monoclinic In2MnZr2S6(010) surface (#12), 10.9-Å-thick slab | r2SCAN meta-GGA (remark: not the ground state) | ionization energy: 5.40 eV
tetragonal LaSc5Rh4(110) surface (#123), 9.1-Å-thick slab | HSE06 hybrid DFT | calculated E_gap: 0.00 eV
tetragonal LaCoGeN(100) surface (#129), 9.6-Å-thick slab | r2SCAN meta-GGA | N(E) within ~0.2 eV of EF: 0.450 states/eV per atom
trigonal CaMg2P2O8 (#147) | r2SCAN meta-GGA | ΔEf: -2.92 eV/atom
orthorhombic ordered CdS0.5Se0.5(001) surface (#59), 7.8-Å-thick slab | r2SCAN meta-GGA | surface energy σ: 0.54 J/m^2
tetragonal CrAl2(001) surface (#141), 17.3-Å-thick slab | DFT-LDA | work function: 4.51 eV
monoclinic aluminum niobate (AlNbO4) (#15), (010) face, 10.1-Å-thick slab | SevenNet-0 (machine-learned potential) | surface energy σ: 1.25 J/m^2
cubic ZrNbMoIr (#216), neutral Nb on the Zr site (Nb_Zr), vs. pure elements, 32 atoms/cell | r2SCAN meta-GGA | formation energy E_f: 0.67 eV
TiFeIrGa (F-43m), (110) surface, 4.2 Å film | HSE06 hybrid DFT (remark: doubtful) | magnetic moment per atom: 0.40 Bohr magnetons per atom
UFeAs2 (P4/nmm), (100) surface, 3.9 Å film | DFT-LDA | magnetic moment per atom: 0.00 Bohr magnetons per atom
CrFePt6 (P4/mmm) | MACE-MPA-0 (machine-learned potential) | ΔEf: -0.23 eV/atom
cubic YZrZn2(110) surface (#225), 4.8-Å-thick slab | HSE06 hybrid DFT (remark: doubtful: it includes the strain energy of another functional's geometry) | surface energy σ: 1.17 J/m^2
orthorhombic BaSr2FeO5 (#71) | DFT-LDA | N(E) within ~0.2 eV of EF: 0.447 states/eV per atom | degree of spin polarisation around EF: -88.07 % | maximum local spin moment: 2.375 Bohr magnetons
triclinic Hf6Ir5Rh (#2) | r2SCAN+SOC | N(E) within ~0.4 eV of EF: 0.440 states/eV per atom
MgMnP (P4/nmm), Sn substituting for Mg, 1 in 8 | r2SCAN meta-GGA | cell parameter a: 3.777 Å | lattice parameter c: 6.377 Å | ⟨d⟩ from the doped site to its 9 NNs: 2.862 Å | relative change in mean atomic volume: 4.471 %
Ti5Si3 (P63/mcm) | r2SCAN+rVV10 | N(E) within ~0.4 eV of EF: 0.634 states/eV per atom